Relaxed structures from a DFT study of CH3CHI adsorbed on Ru(0001) precovered with 9.8 O per nm²

They can include metastable forms and reference structures, such as a clean host or a free molecule. Learned potentials proposed many of the starting structures, and made any amorphous part.

A slab (C2H4IO10Ru64), relaxed in rev-vdW-DF2 with the first 32 atoms held:
81
Lattice="10.8425 0 0 -5.4212 9.3898 0 0 0 25" pbc="T T F"
Ru 0 1.565 6
Ru 2.711 1.565 6
Ru 5.421 1.565 6
Ru 8.132 1.565 6
Ru -1.355 3.912 6
Ru 1.355 3.912 6
Ru 4.066 3.912 6
Ru 6.777 3.912 6
Ru -2.711 6.26 6
Ru 0 6.26 6
Ru 2.711 6.26 6
Ru 5.421 6.26 6
Ru -4.066 8.607 6
Ru -1.355 8.607 6
Ru 1.355 8.607 6
Ru 4.066 8.607 6
Ru 1.355 0.783 8.138
Ru 4.066 0.783 8.138
Ru 6.777 0.783 8.138
Ru 9.487 0.783 8.138
Ru 0 3.13 8.138
Ru 2.711 3.13 8.138
Ru 5.421 3.13 8.138
Ru 8.132 3.13 8.138
Ru -1.355 5.477 8.138
Ru 1.355 5.477 8.138
Ru 4.066 5.477 8.138
Ru 6.777 5.477 8.138
Ru -2.711 7.825 8.138
Ru 0 7.825 8.138
Ru 2.711 7.825 8.138
Ru 5.421 7.825 8.138
Ru -1.366 3.904 10.239
Ru 6.784 3.906 10.24
Ru -4.071 8.614 10.242
Ru -1.353 8.613 10.241
Ru -0.01 1.568 10.295
Ru 2.709 1.577 10.263
Ru 5.411 1.573 10.291
Ru 8.142 1.576 10.261
Ru 1.366 3.914 10.278
Ru 4.054 3.913 10.281
Ru -2.712 6.259 10.336
Ru 0.003 6.259 10.257
Ru 2.706 6.266 10.273
Ru 5.414 6.262 10.264
Ru 1.35 8.601 10.263
Ru 4.072 8.609 10.266
Ru 6.8 0.757 12.338
Ru 1.318 0.791 12.42
Ru 4.101 0.787 12.422
Ru 9.456 0.757 12.419
Ru -0.012 3.106 12.413
Ru 5.438 3.104 12.413
Ru 8.135 3.11 12.386
Ru -1.379 5.484 12.416
Ru 6.805 5.486 12.415
Ru -2.696 7.8 12.429
Ru -0.008 7.852 12.385
Ru 2.708 7.867 12.359
Ru 5.427 7.857 12.392
Ru 2.711 3.113 12.479
Ru 1.36 5.504 12.493
Ru 4.061 5.505 12.496
O 6.806 3.868 13.645
O -4.082 8.613 13.64
O 2.707 1.527 13.657
O -1.377 3.859 13.652
O 1.319 3.862 13.681
O 4.109 3.863 13.677
O -0.044 6.319 13.651
O 5.469 6.322 13.651
O 2.715 6.434 13.695
O -1.301 8.628 13.667
C 9.36 0.853 14.553
H 9.487 1.903 14.853
I 7.122 0.666 14.975
H 4.407 8.241 15.311
H 0.285 0.055 15.438
C 4.618 9.3 15.516
H 9.752 0.133 16.557

A slab (C2H4IO10Ru64), relaxed in rev-vdW-DF2 with the first 32 atoms held:
81
Lattice="10.8425 0 0 -5.4212 9.3898 0 0 0 25" pbc="T T F"
Ru 0 1.565 6
Ru 2.711 1.565 6
Ru 5.421 1.565 6
Ru 8.132 1.565 6
Ru -1.355 3.912 6
Ru 1.355 3.912 6
Ru 4.066 3.912 6
Ru 6.777 3.912 6
Ru -2.711 6.26 6
Ru 0 6.26 6
Ru 2.711 6.26 6
Ru 5.421 6.26 6
Ru -4.066 8.607 6
Ru -1.355 8.607 6
Ru 1.355 8.607 6
Ru 4.066 8.607 6
Ru 1.355 0.783 8.138
Ru 4.066 0.783 8.138
Ru 6.777 0.783 8.138
Ru 9.487 0.783 8.138
Ru 0 3.13 8.138
Ru 2.711 3.13 8.138
Ru 5.421 3.13 8.138
Ru 8.132 3.13 8.138
Ru -1.355 5.477 8.138
Ru 1.355 5.477 8.138
Ru 4.066 5.477 8.138
Ru 6.777 5.477 8.138
Ru -2.711 7.825 8.138
Ru 0 7.825 8.138
Ru 2.711 7.825 8.138
Ru 5.421 7.825 8.138
Ru 0.008 1.572 10.283
Ru 2.706 1.583 10.256
Ru 5.413 1.571 10.288
Ru 8.128 1.572 10.261
Ru -1.355 3.911 10.255
Ru 1.367 3.901 10.252
Ru 4.051 3.905 10.256
Ru 6.774 3.912 10.258
Ru -2.712 6.264 10.303
Ru -0.004 6.271 10.257
Ru 2.711 6.26 10.283
Ru 5.417 6.264 10.256
Ru -4.067 8.61 10.263
Ru -1.353 8.605 10.267
Ru 1.351 8.602 10.259
Ru 4.067 8.6 10.258
Ru 6.803 0.784 12.337
Ru 9.467 0.791 12.325
Ru 1.309 0.782 12.412
Ru 4.112 0.78 12.414
Ru -0.012 3.095 12.409
Ru 5.439 3.094 12.409
Ru 8.13 3.089 12.386
Ru 1.371 5.499 12.395
Ru 4.047 5.509 12.408
Ru 2.714 7.808 12.389
Ru 0.053 7.86 12.405
Ru 5.377 7.857 12.396
Ru 2.706 3.136 12.459
Ru -1.367 5.476 12.503
Ru 6.779 5.48 12.519
Ru -2.706 7.824 12.534
O 2.713 1.539 13.633
O 4.088 3.923 13.642
O 0.086 6.314 13.645
O -1.358 3.782 13.669
O 6.782 3.78 13.675
O 1.338 3.928 13.651
O -2.709 6.257 13.749
O 5.323 6.33 13.672
O -4.197 8.673 13.684
O -1.217 8.673 13.69
C 2.88 7.83 14.516
I 8.162 0.71 14.732
H 3.935 7.714 14.801
H 2.04 6.108 15.429
C 1.979 7.205 15.55
H 0.924 7.485 15.455
H 2.329 7.44 16.568

A slab (C2H4IO10Ru64), relaxed in rev-vdW-DF2 with the first 32 atoms held:
81
Lattice="10.8425 0 0 -5.4212 9.3898 0 0 0 25" pbc="T T F"
Ru 0 1.565 6
Ru 2.711 1.565 6
Ru 5.421 1.565 6
Ru 8.132 1.565 6
Ru -1.355 3.912 6
Ru 1.355 3.912 6
Ru 4.066 3.912 6
Ru 6.777 3.912 6
Ru -2.711 6.26 6
Ru 0 6.26 6
Ru 2.711 6.26 6
Ru 5.421 6.26 6
Ru -4.066 8.607 6
Ru -1.355 8.607 6
Ru 1.355 8.607 6
Ru 4.066 8.607 6
Ru 1.355 0.783 8.138
Ru 4.066 0.783 8.138
Ru 6.777 0.783 8.138
Ru 9.487 0.783 8.138
Ru 0 3.13 8.138
Ru 2.711 3.13 8.138
Ru 5.421 3.13 8.138
Ru 8.132 3.13 8.138
Ru -1.355 5.477 8.138
Ru 1.355 5.477 8.138
Ru 4.066 5.477 8.138
Ru 6.777 5.477 8.138
Ru -2.711 7.825 8.138
Ru 0 7.825 8.138
Ru 2.711 7.825 8.138
Ru 5.421 7.825 8.138
Ru 2.718 1.564 10.242
Ru 5.414 1.559 10.232
Ru 1.359 3.919 10.238
Ru 2.701 6.265 10.231
Ru -0.007 1.567 10.32
Ru 8.134 1.577 10.257
Ru -1.371 3.905 10.259
Ru 4.056 3.917 10.329
Ru 6.796 3.911 10.252
Ru -2.712 6.269 10.312
Ru 0 6.252 10.282
Ru 5.427 6.278 10.255
Ru -4.077 8.606 10.258
Ru -1.366 8.615 10.284
Ru 1.35 8.608 10.3
Ru 4.073 8.605 10.257
Ru 1.353 0.807 12.4
Ru 4.103 0.789 12.395
Ru 6.758 0.763 12.403
Ru 9.491 0.783 12.414
Ru 0.019 3.118 12.399
Ru 2.721 3.135 12.392
Ru 5.41 3.151 12.411
Ru -1.355 5.538 12.444
Ru 1.383 5.504 12.383
Ru 4.066 5.464 12.425
Ru 6.757 5.467 12.398
Ru 0.022 7.825 12.405
Ru 2.677 7.822 12.415
Ru 8.147 3.13 12.464
Ru -2.651 7.801 12.463
Ru 5.431 7.842 12.463
O 2.732 1.57 13.64
O -1.29 3.924 13.631
O 1.369 3.93 13.633
O -4.025 8.66 13.637
O 8.142 1.516 13.66
O 5.41 1.566 13.654
O 6.761 3.944 13.668
O 5.44 6.232 13.664
O 2.686 6.259 13.677
O 4.03 8.639 13.662
C 0.228 7.713 14.525
H 0.84 6.84 14.789
I -1.812 6.777 14.87
H 1.411 9.262 15.367
H 5.099 0.234 15.459
C 0.415 8.817 15.535
H 0.407 8.412 16.561

A slab (C2H4IO10Ru64), relaxed in rev-vdW-DF2 with the first 32 atoms held:
81
Lattice="10.8425 0 0 -5.4212 9.3898 0 0 0 25" pbc="T T F"
Ru 0 1.565 6
Ru 2.711 1.565 6
Ru 5.421 1.565 6
Ru 8.132 1.565 6
Ru -1.355 3.912 6
Ru 1.355 3.912 6
Ru 4.066 3.912 6
Ru 6.777 3.912 6
Ru -2.711 6.26 6
Ru 0 6.26 6
Ru 2.711 6.26 6
Ru 5.421 6.26 6
Ru -4.066 8.607 6
Ru -1.355 8.607 6
Ru 1.355 8.607 6
Ru 4.066 8.607 6
Ru 1.355 0.783 8.138
Ru 4.066 0.783 8.138
Ru 6.777 0.783 8.138
Ru 9.487 0.783 8.138
Ru 0 3.13 8.138
Ru 2.711 3.13 8.138
Ru 5.421 3.13 8.138
Ru 8.132 3.13 8.138
Ru -1.355 5.477 8.138
Ru 1.355 5.477 8.138
Ru 4.066 5.477 8.138
Ru 6.777 5.477 8.138
Ru -2.711 7.825 8.138
Ru 0 7.825 8.138
Ru 2.711 7.825 8.138
Ru 5.421 7.825 8.138
Ru -1.357 3.899 10.236
Ru 1.365 8.605 10.24
Ru -0.008 1.568 10.293
Ru 2.712 1.577 10.258
Ru 5.408 1.572 10.289
Ru 8.144 1.572 10.255
Ru 1.36 3.906 10.256
Ru 4.053 3.912 10.28
Ru 6.776 3.915 10.26
Ru -2.726 6.262 10.281
Ru 0 6.252 10.296
Ru 2.704 6.271 10.253
Ru 5.419 6.259 10.282
Ru -4.06 8.608 10.256
Ru -1.363 8.612 10.252
Ru 4.061 8.609 10.268
Ru 6.802 0.764 12.322
Ru 0.024 7.833 12.328
Ru 2.671 7.845 12.348
Ru 1.322 0.791 12.417
Ru 4.104 0.798 12.424
Ru 9.466 0.759 12.417
Ru -0.013 3.119 12.394
Ru 5.438 3.092 12.408
Ru 8.129 3.087 12.392
Ru -1.335 5.475 12.417
Ru 1.318 5.529 12.415
Ru 5.4 7.866 12.411
Ru 2.708 3.114 12.474
Ru 4.054 5.512 12.494
Ru 6.777 5.478 12.517
Ru -2.674 7.804 12.487
O -1.352 3.842 13.645
O 1.299 3.932 13.649
O 2.698 1.529 13.669
O 6.787 3.785 13.671
O 4.101 3.864 13.666
O -2.627 6.24 13.702
O 2.616 6.402 13.68
O 5.382 6.351 13.693
O -1.191 8.612 13.661
O -4.114 8.652 13.651
C 9.35 0.854 14.55
H 9.445 1.91 14.845
I 7.121 0.599 14.962
H 4.457 8.264 15.331
H 0.292 0.122 15.459
C 4.629 9.331 15.527
H 9.746 0.165 16.563
